Computed values

Within B3LYP, Al₂BAs₃ (I4̄m2, no. 119) is found to have a calculated direct gap E_g,dir of 2.240 eV.
Within DD-r2SCANH+SOC, BaAl₂Se₂Te₂ (Cccm, no. 66) (+1% strain applied along the [100] axis) is found to have a calculated direct gap E_g,dir of 3.937 eV.